Simulation summary

crystal	symmetry	case	functional	remark	result
Nb2WMo2	R-3m	(0001) surface, 4.6 Å film	PBEsol	-	specific surface energy 3.42 J/m²
(100)-oriented PtRu2GaAl2 surface	Cmmm, no. 65	d_slab = 6.4 Å	PBE	-	specific surface energy 1.93 J/m²
CuPt-ordered InP0.5As0.5	-	-	HSE06	-	theoretical bandgap energy 0.81 eV
(11-20)-oriented InGaSbAs surface	P3m1, no. 156	d_slab = 4.4 Å	PBE	-	mean nearest-neighbour distance 2.541 Å; geometric slab thickness excluding atomic radii 2.791 Å; min. internuclear distance 2.454 Å
PbSnSSe	R3m, no. 160	-	rVV10	doubtful: it includes the strain energy of another functional's geometry	ΔE_f -0.55 eV atom⁻¹
ZrW3O8	P1	-	vdW-DF-cx	-	theoretical bandgap energy 0.00 eV
GeSb2Te4	R3m, no. 160	nanosheet, 1-layer	LDA	doubtful	ionization energy 4.79 eV
(11-20)-oriented In3Al2PAs4 surface	R3m, no. 160	d_slab = 6.3 Å	PBEsol	doubtful: it includes the strain energy of another functional's geometry	specific surface energy 0.68 J/m²